DFT-PBEsol predicts that trigonal ScCu2GaO4 (space group P-3m1) has a lowest optical phonon frequency at Γ (imaginary shown as negative) of 42.97 cm-1.
PET-OMat-S (machine-learned potential) predicts that tetragonal ordered CoGa0.5Al0.5 (space group P4/mmm) has a lowest optical phonon frequency at Γ (imaginary shown as negative) of 183.6 cm-1.
DFT-PBEsol predicts that trigonal ordered Sc0.5In0.5N (space group P3m1) has a lowest optical phonon frequency at Γ (imaginary shown as negative) of 121.2 cm-1 and an average ε∞ of 6.941.
DFT-PBE gives PtNi2TeO6 (space group R3) a lowest optical phonon frequency at Γ (imaginary shown as negative) of 134.9 cm-1.
rVV10 gives monoclinic ordered W0.25Mo0.75O3 (space group Pm) ((001)-plane biaxial strain: +2.4%, cell clamped out of plane) a lowest optical phonon frequency at Γ (imaginary shown as negative) of 36.44 cm-1.
DFT-PBEsol predicts that ε-iron monosilicide (space group P213) (+1.6% biaxial strain parallel to (001)) has a lowest optical phonon frequency at Γ (imaginary shown as negative) of 202.8 cm-1.
DFT (LDA) gives LaAlH6 (space group R-3m) a lowest optical phonon frequency at Γ (imaginary shown as negative) of -235.6 cm-1.
DFT-r2SCAN predicts that trigonal selenium (space group P3221) has a lowest optical phonon frequency at Γ (imaginary shown as negative) of 92.82 cm-1.
revPBE+D3(BJ) gives Cd2SeTe (space group R3m) a lowest optical phonon frequency at Γ (imaginary shown as negative) of 25.31 cm-1.
DFT-PBEsol predicts that cubic Na2LuAgI6 (space group Fm-3m) has a lowest optical phonon frequency at Γ (imaginary shown as negative) of -71.78 cm-1.
SevenNet-l3i5 (machine-learned potential) predicts that cubic Li2La (space group Fd-3m) has a lowest optical phonon frequency at Γ (imaginary shown as negative) of 32.26 cm-1.
DFT-PBEsol predicts that trigonal Ga2AlP3 (space group P3m1) (+1% biaxial strain parallel to (0001)) has a lowest optical phonon frequency at Γ (imaginary shown as negative) of 74.58 cm-1.
SevenNet-l3i5 (machine-learned potential) gives hexagonal BaSrGe2S6 (space group P-6m2) a lowest optical phonon frequency at Γ (imaginary shown as negative) of -69.36 cm-1.
DFT-PBE predicts that tetragonal Sr2ZrSnO6 (space group I4/m) has a lowest optical phonon frequency at Γ (imaginary shown as negative) of -82.67 cm-1, an average ε∞ of 4.345, a static refractive index n(0) averaged over directions of 2.084 and a birefringence Δn (ne − no) of 0.030.
PET-OMat-S (machine-learned potential) predicts that tetragonal Pt2Ni2GeSi3 (space group P4mm) has a lowest optical phonon frequency at Γ (imaginary shown as negative) of 68.59 cm-1.
SevenNet-l3i5 (machine-learned potential) predicts that 2H-gallium antimonide has a lowest optical phonon frequency at Γ (imaginary shown as negative) of 42.74 cm-1.
PET-MAD-S 1.6 (machine-learned potential) gives orthorhombic HfReS2Te2 (space group Imm2) a lowest optical phonon frequency at Γ (imaginary shown as negative) of 44.45 cm-1.
PBE+D3(BJ) predicts that NiBr2 (space group R-3m) (+0.8% biaxial strain in the (0001) plane) has a lowest optical phonon frequency at Γ (imaginary shown as negative) of 103.1 cm-1.
DFT-PBEsol predicts that a two-dimensional structure of germanium selenide (GeSe) has a lowest optical phonon frequency at Γ (imaginary shown as negative) of 72.00 cm-1.
vdW-DF-C09 predicts that 1T-niobium ditelluride (space group P-3m1) has a lowest optical phonon frequency at Γ (imaginary shown as negative) of 115.6 cm-1.
PET-MAD-S 1.6 (machine-learned potential) gives tetragonal ScP2S4Cl (space group P4/mmm) a lowest optical phonon frequency at Γ (imaginary shown as negative) of -224.1 cm-1.
DFT-PBE predicts that Ba2ZrSnO6 (space group P4/mmm) has a lowest optical phonon frequency at Γ (imaginary shown as negative) of 79.60 cm-1.
MACE-MPA-0 (machine-learned potential) predicts that MoNiSi4 (space group R-3m) (remark: doubtful: it relaxed to a cell whose proportions differ from the given one's by over 8%) has a lowest optical phonon frequency at Γ (imaginary shown as negative) of 70.84 cm-1.
PBE+D3(BJ) gives alpha-tin monoxide (space group P4/nmm) (-0.8% biaxial strain parallel to (100)) a lowest optical phonon frequency at Γ (imaginary shown as negative) of 111.2 cm-1.
vdW-DF2 gives CuAu-ordered In0.5Ga0.5Sb (space group P-4m2) a lowest optical phonon frequency at Γ (imaginary shown as negative) of 38.69 cm-1.
Stillinger-Weber (force field) gives Hg4ZnSe5 (space group R3m) a lowest optical phonon frequency at Γ (imaginary shown as negative) of 25.00 cm-1.
MACE-MPA-0 (machine-learned potential) gives rhombohedral YAlN2 (space group R-3m) a lowest optical phonon frequency at Γ (imaginary shown as negative) of 152.9 cm-1.
In experiments on unstrained PbZrO3 (Pbam), the electronic permittivity is 4.8. DFT-PBEsol predicts that tetragonal lead zirconate (PbZrO3) (space group P4mm) (at the lattice parameters of PbTiO3) has a lowest optical phonon frequency at Γ (imaginary shown as negative) of 66.19 cm-1 and an average ε∞ of 6.663.
DFT-PBE gives orthorhombic indium arsenate (InAsO4) (space group Cmmm) a lowest optical phonon frequency at Γ (imaginary shown as negative) of 59.04 cm-1.
MACE-MPA-0+D3(BJ) (machine-learned potential) predicts that monoclinic AgH4YO4 (space group P2/m) has a lowest optical phonon frequency at Γ (imaginary shown as negative) of -96.28 cm-1.
MACE-MPA-0 (machine-learned potential) gives rhombohedral Zr7Co6 (space group R-3m) a lowest optical phonon frequency at Γ (imaginary shown as negative) of 42.02 cm-1.
PET-OMAD-S (machine-learned potential) gives cubic strontium titanate a lowest optical phonon frequency at Γ (imaginary shown as negative) of -61.03 cm-1.